DFT results

* Al(CH$_{3}$)$_{3}$ + CH$_{3}$SH → Al(CH$_{3}$S)(CH$_{3}$)$_{2}$ + CH$_{4}$ protolysis transition state in the gas phase, along the singlet reaction coordinate: ωB97X-D3(BJ) interatomic distance R(Al-C) of the cleaving bond 2.10 Å, Mayer bond order (MBO) of the Al–C bond being broken 0.70, interatomic distance R(H-S) of the cleaving bond 1.57 Å, Mayer bond order (MBO) of the H–S bond being broken 0.54, distance between the Al and S atoms of the bond being made 2.38 Å, MBO of the forming Al–S bond 0.60
* bare ($\bar{1}$11)-oriented monoclinic HfO$_{2}$ surface, one impact of a neutral 25 eV Br atom, perpendicular incidence, aimed 0.1 Å off the highest Hf atom, path 1.69 Å from O (at the top) and 0.10 Å from Hf (0.9 Å below the top), substrate at 0 K, at maximum force on the projectile: PBEsol on r2SCAN geometries (remark: not checked against measurements; one trajectory, not a mean) potential energy V (zero for the slab at rest with the projectile far away) 16.80 eV
* reaction Zr(N(CH3)2)3(Cp)* → Zr(CH3NCH2)(N(CH3)2)2(Cp)* + H* on Al-terminated D023-ZrAl3(110): harmonic transition-state theory on optB88-vdW//rev-vdW-DF2 (remark: the same calculation in rev-vdW-DF2 missed its lab check on barriers) log10 k$_{fwd}$ (s⁻¹) at 200 °C 5.3, log10 k$_{fwd}$ (s⁻¹) at 300 °C 6.4, log10 k$_{fwd}$ (s⁻¹) at 400 °C 7.2, log10 of the reverse reaction rate per site in s⁻¹ at unit coverages and 300 °C 1.6, log10 γ at 300 °C, γ = reaction probability per gas-surface collision -0.6
* near-interface O vacancy complexed with 2 F atoms at o-HfO$_{2}$(100)/a-SiO$_{2}$, 0.7 Å deep in the o-phase HfO$_{2}$, relative to interface 1: r²SCAN (remark: one site in one model; a lower state of another sort isn't counted; includes a wider rearrangement of the stack; not checked against measurements) passivation energy gain relative to 2 free F atoms (positive = bound), for charge +2 both with and without the added atoms 6.59 eV, binding energy (positive if bound) relative to 2 free F atoms (Fermi level at the VBM of orthorhombic HfO2) 6.59 eV, binding energy (positive if bound) relative to 2 free F atoms (Fermi level at mid-gap of orthorhombic HfO2) 9.66 eV
* amorphous InGaZnO4 of low density (5.53 g/cm³), In atom (neighbours O at 2.10, 2.15, 2.26 and 2.49 Å; H at 2.44 Å; nearest metal Zn at 2.72 Å; 2.27 Å from the defect) with the most spin in its sphere at an O vacancy holding one H (charge 0; as H on metal; the missing O was bonded to 1 In, 1 Ga and 1 Zn; nearest metals Ga at 1.7 Å, Zn at 2.2 Å, In at 2.3 Å, Ga at 2.8 Å and Ga at 3.3 Å): r²SCAN (remark: a learned potential made the glass; it may ionize in a larger cell; this form is never the stable one in HSE06) site-projected s spin magnetisation (PAW sphere) 0.208 electrons, spin-up minus spin-down p occupancy of the atom's PAW sphere 0.052 electrons, n$_{d}$↑ − n$_{d}$↓ in the atom's PAW sphere 0.000 electrons
* Cu (copper) (Fm$\bar{3}$m, cubic), cleavage through a sheet of Al on Cu sites in the (111) plane, Al coverage of the plane 18.09 atoms nm⁻² or 1 per primitive 1×1 cell, no net cell charge, cleavage through a 2.06 Å interlayer gap: r²SCAN (remark: not checked against measurements) relaxed W$_{sep}$ (total for the two surfaces) 2.51 J/m2
* H-covered Si(001)-2×1, strained by +1.5% in its plane, neutral S atom on Si's site, surface cell area 2.44 nm²: HSE06-D3(BJ)//r2SCAN+rVV10 (remark: r2SCAN+rVV10 missed its lab check; may include the trapping of the dopant's carrier) fourth-layer segregation energy between the dimer rows, referenced to the ninth layer, negative if favourable 0.16 eV
* orthorhombic antimony(III) sulfide, Sn dopant on a S site, Wyckoff position 4c, coordinated by 3 Sb at an average distance of 2.75 Å: r2SCAN+rVV10 with HSE06 band edges (remark: a charge may not be stable; an unsure finite-size correction) (6+/4+) level relative to the valence band maximum 0.18 eV, (6+/4+) level's depth below the conduction band minimum 1.65 eV
* amorphous InZnO_x (In/Zn = 1/1), Zn atom (bonded to 4 O; 3.53 Å from the defect) at interstitial H (charge -1; as H on metal; nearest metals In at 1.9 Å, In at 2.0 Å, In at 2.6 Å, In at 3.2 Å and In at 3.5 Å): r²SCAN (remark: such values missed their lab check; a learned potential made the glass; usually not the lowest form at this charge) ⁶⁷Zn quadrupolar coupling constant C_Q 18.1 MHz, quadrupolar asymmetry parameter η$_{Q}$ 0.83
* zinc-blende ZnS, N dopant on a S site, M$_{tot}$ = 1 μ_B at q = +2, M$_{tot}$ = 0 μ_B at q = +1: HISS (remark: it has rearranged away from the named sites) ΔQ (+2/+1) 6.62 amu^½ Å, largest shift in atomic position between the relaxed +2 and +1 charge states 0.59 Å
* the gas-phase ligand exchange SiF3CH2CH3 + Zn(C2H5)2 → SiF2(CH2CH3)2 + Zn(C2H5)F: ωB97X-D3(BJ) entropy change from separated reactants to the transition state on the singlet potential energy surface at 298 K and 1 bar -191.1 J/(mol K), zero-point energy of the singlet transition state relative to the separated reactants 2.8 kJ/mol
* amorphous InGaO_x (In/Ga = 3/1), nearest metal to an H on metal at interstitial H (charge -1): LAK on r2SCAN geometries (remark: such values missed their lab check; a learned potential made the glass; some sites include a lasting rearrangement of the glass; most sites probably have a lower form) mean absolute ⁷¹Ga quadrupolar coupling constant C_Q over 8 sites where that atom is Ga 20.1 MHz, ⁷¹Ga nuclear quadrupole coupling constant C_Q (smallest absolute value, 8 sites with Ga in that position) 10.7 MHz, greatest absolute value of e²qQ/h (C_Q) for ⁷¹Ga among 8 such sites occupied by gallium 30.0 MHz, 1σ dispersion of the absolute quadrupole coupling constant C_Q of gallium-71 over 8 sites occupied by gallium 6.4 MHz, mean ⁷¹Ga NQCC magnitude C_Q, averaged over the 4 sites bonded to 3 O and 1 H 22.9 MHz, mean ⁷¹Ga NQCC magnitude C_Q, averaged over the 4 sites bonded to 4 O and 1 H 17.3 MHz
* amorphous GaZnO_x (Ga/Zn = 1/1), Zn atom (with a share of the trapped electrons; neighbours O at 1.91 and 1.97 Å; nearest metal Ga at 2.41 Å; 2.61 Å from the defect) at interstitial H (charge -1; as a hydroxyl; nearest metals Zn at 2.4 Å, Ga at 2.5 Å, Ga at 2.6 Å, Zn at 2.6 Å and Ga at 2.9 Å): r²SCAN (remark: not checked against measurements; a learned potential made the glass; metals trap two of the electrons; without the cell's charged background, about 0.2 eV higher per unit of positive charge; with the core hole its sign may differ) initial-state Zn 1s core-level shift (CLS) from the mean Zn binding energy in the defect-free film 0.73 eV, Zn 1s binding energy shift in the initial-state approximation, relative to the same atom without the defect 1.05 eV
* LiF(100) surface, ligand transfer F* + Sn(CH3)4 → CH3* + SnF(CH3)3, which hands CH3 to a top Li atom (originally bonded to 5 F), surface unit cell of 1.18 nm²: rev-vdW-DF2//r2SCAN+rVV10 (remark: r2SCAN+rVV10 missed its lab check on barriers; a lower path may exist) activation energy from the adsorbed state 2.69 eV, transition-state energy vs. reactants at infinite separation 2.40 eV, E$_{TS}$ − E$_{products}$(ads) 0.33 eV, overall barrier including desorption (largest rise from any state to a later one) 2.75 eV
* adsorbed Si$_{3}$H$_{8}$ reacting with adsorbed I to give adsorbed SiH$_{3}$SiH$_{2}$SiH$_{2}$ plus adsorbed HI on the Si-terminated (10$\bar{1}$2) surface of TaSi$_{2}$ precovered with 6.5 I per nm², 1.53 nm² surface supercell: r2SCAN+rVV10//rev-vdW-DF2 (remark: the same calculation in rev-vdW-DF2 missed its lab check on clean surfaces' barriers; the surface itself rearranges; an adsorbed state may be short-lived; it may split as it lands; the barrier may be too high, as the path starts above the reactants' lowest state; the layer rearranges into a higher form than its reference, and a lower one may exist; the search may have missed a lower arrangement of the layer; a lower path, on which other bonds change too, may exist) barrier height from the separately adsorbed reactants 2.35 eV
* monoclinic zirconium oxide, Sc dopant on a Zr site adjacent to an O vacancy defect, charge 0, spin 1/2, on the O site with 3 Zr at a mean 2.09 Å, about C1 symmetry, nucleus: Zr with 6 O at 2.04 to 2.26 Å, 3.45 Å from the atom with the most spin: PBEsol on HSE06 geometries net spin within the atom's Voronoi cell 0.224 electrons